Task: estimate the PET-OMat-S (machine-learned potential) result for TiWB$_{2}$ (#38).
Answer: volume 10 Å³/atom

Task: estimate the MACE-MPA-0 (machine-learned potential) result for Ta2WMo6 (C2/m) (+1% uniaxial strain along [001]).
Answer: volume 16 Å³/atom